Calculated properties

[r2SCAN+D3(BJ)] monoclinic As1 Br1 S1 (space group P21/m): orientationally averaged effective hole mass (harmonic average) = 1.140 mₑ
[vdW-DF] monoclinic Ca1 N6 (space group P21/m): orientationally averaged effective hole mass (harmonic average) = 3.342 mₑ